Computed values

[PBE0-D3(BJ)/SMD//B3LYP-D4] Ge-H cleavage in GeH(GeH3)2-H by F⁻ (Ge cluster model, aqueous), no further explicit waters, etchant at 1 mol/L, direct path with no adduct (remark: this method missed its lab check; no saddle was found, so a constrained structure stands in for it; in ωB97M-V/SMD it lies below a neighboring minimum, so is no barrier from that side; with so few waters the separated reactants lie too high, so the etchant seems too reactive): transition-state free energy relative to infinitely separated reactants at 25 °C (Ge–F bond forms as Ge–H bond breaks) = 117.6 kJ/mol
[ωB97M-V/SMD//B3LYP-D4] the aqueous cleavage of the Sn-O bond of Sn(CH3)(OH)2-OSn(OH)2CH3 (a cluster model of a tin-oxo resist) by OH⁻, 3 further explicit waters, etchant at 1 mol/L, hydrolysis (remark: this method missed its lab check; no saddle was found, so a constrained structure stands in for it; includes the metal's uptake of water; the metal may hold too few waters; forms with a further bridge, which can be much lower, were left out): ΔG(separated reactants → TS) at 25 °C for Sn–O rupture = -26.2 kJ/mol
[ωB97M-V/C-PCM//B3LYP-D4] the aqueous oxidation of the Ge-Si bond of Ge(SiH3)(OH)2-SiH3 (a cluster model of SiGe) by H2O2, no further explicit waters, etchant at 1 mol/L, one-step oxidation (remark: this method missed its lab check; probably too high, as this functional overestimates saddles with a long O-O bond): Gibbs energy of the transition state relative to the separated reactants (Ge-O forms, Si-O forms, Ge-Si breaks, O-O breaks and H transfer, 25 °C) = 160.4 kJ/mol
[r2SCAN-D4/SMD//B3LYP-D4] the aqueous cleavage of the Zr-N bond of Zr(OH)3-NHZr(OH)3 (a cluster model of the oxidised surface of a nitride of Zr) by acid hydrolysis with H3O⁺, 3 further explicit waters, etchant at 1 mol/L, hydrolysis (remark: this method missed its lab check; no saddle was found, so a constrained structure stands in for it; includes the metal's uptake of water; the metal may hold too few waters; forms with a further bridge, which can be much lower, were left out): ΔG(separated reactants → TS) at 25 °C for Zr–N rupture = -104.8 kJ/mol
[ωB97M-V/C-PCM//B3LYP-D4] In-As bond oxidation in an aqueous medium with Br2 as the oxidizing agent (InAs represented by an InCl2(H2O)-AsH2 cluster), one-step oxidation, [etchant] = 1 M, 3 extra explicit H2O (remark: this method missed its lab check; no saddle was found, so a constrained structure stands in for it; in ωB97M-V/SMD it lies below a neighboring minimum, so is no barrier from that side; includes the metal's uptake of water; the metal may hold too few waters): free energy of activation (ΔG‡) measured from the separate reactants for rupture of the In-As and Br-Br bonds to give new In-Br and As-Br bonds at 25 °C = 13.0 kJ/mol
[ωB97M-V/C-PCM//B3LYP-D4] reaction with liquid water that breaks the Zr–N bond in a Zr(OH)3-NHZr(OH)3 cluster representing the oxidized surface of zirconium nitride, hydrolysis pathway, in pure water, 3 extra water molecules treated explicitly (remark: this method missed its lab check; no saddle was found, so a constrained structure stands in for it; includes the metal's uptake of water; the metal may hold too few waters; forms with a further bridge, which can be much lower, were left out): ΔG(separated reactants → TS) at 25 °C for Zr–N rupture = -137.7 kJ/mol
[ωB97M-V/C-PCM//B3LYP-D4] splitting of the silicon–bromine bond of SiH(SiH3)2–Br (a cluster mimicking silicon etched with a halogen) by OH⁻ in water, direct reaction in 1 M etchant without forming an adduct, 3 extra explicit solvent waters (remark: this method missed its lab check; no saddle was found, so a constrained structure stands in for it): Gibbs energy at 25 °C of the activated complex (forming Si···O, breaking Si···Br, transfer of H) minus that of the isolated reactants = 37.5 kJ/mol
[ωB97M-V/SMD//B3LYP-D4] Ge–H oxidation in Ge(SiH3)(OH)2–H (SiGe cluster model) by H2O2(aq), one-step oxidation, [etchant] = 1 M, 3 extra explicit H2O (remark: this method missed its lab check; probably too high, as this functional overestimates saddles with a long O-O bond): Gibbs free energy of activation relative to the separated reactants at 25 °C (Ge–O and H–O forming, Ge–H and O–O breaking, 4 H transferred) = 162.2 kJ/mol
[ωB97M-V/C-PCM//B3LYP-D4] Hf silicate Hf-O scission by OH⁻ (HfF3-OSi(OH)3 cluster, aqueous phase), 3 more waters included explicitly, 1 mol dm⁻³ etchant, proceeds by hydrolysis (remark: this method missed its lab check; no saddle was found, so a constrained structure stands in for it; includes the metal's uptake of water; the metal may hold too few waters; forms with a further bridge, which can be much lower, were left out): ΔG(separated reactants → TS) at 25 °C for Hf–O rupture = -118.4 kJ/mol
[ωB97M-V/SMD//B3LYP-D4] wet-chemical oxidation of SiGe by aqueous peracetic acid as modeled at the Ge-H bond of the Ge(SiH3)3-H cluster, one-step oxidation, [etchant] = 1 M, 3 extra explicit H2O (remark: this method missed its lab check; probably too high, as this functional overestimates saddles with a long O-O bond): free energy of activation (ΔG‡) measured from the separate reactants for rupture of the Ge-H and O-O bonds to give new Ge-O and H-O bonds at 25 °C = 127.0 kJ/mol
[ωB97M-V/C-PCM//B3LYP-D4] wet chemical oxidation of the Si-Si bond of Si(SiH3)2(OH)-SiH3 (Si cluster model) with aqueous H2O2, no further explicit waters, etchant at 1 mol/L, one-step oxidation (remark: this method missed its lab check; a closed shell was kept, though an open one is lower; probably too high, as this functional overestimates saddles with a long O-O bond): Gibbs energy of the transition state relative to the separated reactants (2 Si-O bonds form, Si-Si breaks, O-O breaks and H transfer, 25 °C) = 150.6 kJ/mol
[ωB97M-V/SMD//B3LYP-D4] H3O⁺-assisted hydrolysis of MoO2(OH)–OMoO2OH (a cluster mimicking MoO3) at the Mo–O bond in water, 3 more waters included explicitly, 1 mol dm⁻³ etchant, proceeds by hydrolysis (remark: this method missed its lab check; in ωB97M-V/SMD it lies below a neighboring minimum, so is no barrier from that side; probably too high, as the hydronium must stay beside the bond; includes the metal's uptake of water; the metal may hold too few waters; forms with a further bridge, which can be much lower, were left out): ΔG(separated reactants → TS) at 25 °C for Mo–O rupture = 55.0 kJ/mol
[ωB97M-V/C-PCM//B3LYP-D4] aqueous cleavage of the Sn-O bond of Sn(CH3)(OH)2-OSn(OH)2CH3 (a cluster model of a tin-oxo resist) by water (helped by NH3), 3 more waters included explicitly, 1 mol dm⁻³ etchant, proceeds by hydrolysis (remark: this method missed its lab check; no saddle was found, so a constrained structure stands in for it; includes the metal's uptake of water; the metal may hold too few waters; forms with a further bridge, which can be much lower, were left out): ΔG(separated reactants → TS) at 25 °C for Sn–O rupture = 2.9 kJ/mol
[ωB97M-V/SMD//B3LYP-D4] Ge–H oxidation in GeH2(SiH3)–H (SiGe cluster model) by H2O2(aq), one-step oxidation, [etchant] = 1 M, 3 extra explicit H2O (remark: this method missed its lab check; probably too high, as this functional overestimates saddles with a long O-O bond): Gibbs free energy of activation relative to the separated reactants at 25 °C (Ge–O and H–O forming, Ge–H and O–O breaking, 4 H transferred) = 168.8 kJ/mol
[ωB97M-V/C-PCM//B3LYP-D4] Ge-H oxidation of GeH(GeH3)2-H (Ge cluster model) by H2O2(aq), 1 further explicit water, etchant at 1 mol/L, one-step oxidation (remark: this method missed its lab check; probably too high, as this functional overestimates saddles with a long O-O bond): free energy of activation (ΔG‡) measured from the separate reactants for rupture of the Ge-H and O-O bonds to give new Ge-O and H-O bonds at 25 °C = 176.8 kJ/mol
[ωB97M-V/SMD//B3LYP-D4] acid hydrolysis of the Sn–N bond by aqueous H3O⁺ in the Sn(OH)3-NHSn(OH)3 cluster model of an oxidized tin nitride surface, 3 more waters included explicitly, 1 mol dm⁻³ etchant, proceeds by hydrolysis (remark: this method missed its lab check; no saddle was found, so a constrained structure stands in for it; includes the metal's uptake of water; the metal may hold too few waters; forms with a further bridge, which can be much lower, were left out): ΔG(separated reactants → TS) at 25 °C for Sn–N rupture = -43.0 kJ/mol
[LC-ωPBE-D3(BJ)/SMD//B3LYP-D4] the aqueous cleavage of the Si-Cl bond of SiH2(SiH3)-Cl (a cluster model of silicon after a halogen's etch) by OH⁻, 3 further explicit waters, etchant at 1 mol/L, direct path with no adduct (remark: this method missed its lab check; no saddle was found, so a constrained structure stands in for it; in ωB97M-V/SMD it lies below a neighboring minimum, so is no barrier from that side): Gibbs energy at 25 °C of the activated complex (forming Si···O, breaking Si···Cl, transfer of H) minus that of the isolated reactants = 29.9 kJ/mol
[ωB97M-V/C-PCM//B3LYP-D4] the aqueous cleavage of the Si-Br bond of Si(SiH3)3-Br (a cluster model of silicon after a halogen's etch) by OH⁻, 3 further explicit waters, etchant at 1 mol/L, direct path with no adduct (remark: this method missed its lab check; no saddle was found, so a constrained structure stands in for it; in ωB97M-V/SMD it lies below a neighboring minimum, so is no barrier from that side): Gibbs energy at 25 °C of the activated complex (forming Si···O, breaking Si···Br, transfer of H) minus that of the isolated reactants = 36.5 kJ/mol
[ωB97M-V/C-PCM//B3LYP-D4] Si-H bond oxidation by H2SO5 in aqueous solution (Si cluster model Si(SiH3)3-H), +3 explicit H2O, [preassociated etchant] = 1 M, one-step oxidation (remark: this method missed its lab check; probably too high, as this functional overestimates saddles with a long O-O bond): Gibbs energy of the transition state relative to the separated reactants (Si-O forms, H-O forms, Si-H breaks, O-O breaks and H transfer, 25 °C) = 148.9 kJ/mol
[PBE0-D3(BJ)/SMD//B3LYP-D4] Si-Ge bond oxidation in an aqueous medium with H2SO5 as the oxidizing agent (SiGe represented by a Si(GeH3)(OH)2-GeH3 cluster), +3 explicit H2O, [preassociated etchant] = 1 M, one-step oxidation (remark: this method missed its lab check; a structure keeps a stray imaginary mode): Gibbs energy of the transition state relative to the separated reactants (Si-O forms, Ge-O forms, Si-Ge breaks, O-O breaks and 2 H transfers, 25 °C) = 78.8 kJ/mol
[ωB97M-V/SMD//B3LYP-D4] aqueous cleavage of the Ga-O bond of Ga(OH)2(H2O)-OSi(OH)3 (a cluster model of a silicate of Ga) by water, hydrolysis pathway, in pure water, 3 extra water molecules treated explicitly (remark: this method missed its lab check; no saddle was found, so a constrained structure stands in for it; includes the metal's uptake of water; the metal may hold too few waters; forms with a further bridge, which can be much lower, were left out): ΔG(separated reactants → TS) at 25 °C for Ga–O rupture = 16.7 kJ/mol
[ωB97M-V/SMD//B3LYP-D4] wet-chemical oxidation of SiGe by aqueous H2O2 as modeled at the Ge-Ge bond of the GeH(GeH3)(SiH3)-GeH3 cluster, one-step oxidation, [etchant] = 1 M, 3 extra explicit H2O (remark: this method missed its lab check; probably too high, as this functional overestimates saddles with a long O-O bond): Gibbs energy of the transition state relative to the separated reactants (2 Ge-O bonds form, Ge-Ge breaks, O-O breaks and H transfer, 25 °C) = 183.0 kJ/mol
[ωB97M-V/C-PCM//B3LYP-D4] Ge–H oxidation in Ge(GeH3)2(SiH3)–H (SiGe cluster model) by H2O2(aq), one-step oxidation, [etchant] = 1 M, 3 extra explicit H2O (remark: this method missed its lab check; probably too high, as this functional overestimates saddles with a long O-O bond): Gibbs free energy of activation relative to the separated reactants at 25 °C (Ge–O and H–O forming, Ge–H and O–O breaking, 4 H transferred) = 168.4 kJ/mol
[ωB97M-V/SMD//B3LYP-D4] the aqueous cleavage of the Ti-O bond of Ti(OH)3-OSi(OH)3 (a cluster model of a silicate of Ti) by OH⁻, 3 further explicit waters, etchant at 1 mol/L, hydrolysis (remark: this method missed its lab check; the vibrations don't confirm a saddle; includes the metal's uptake of water; the metal may hold too few waters; forms with a further bridge, which can be much lower, were left out): ΔG(separated reactants → TS) at 25 °C for Ti–O rupture = -14.0 kJ/mol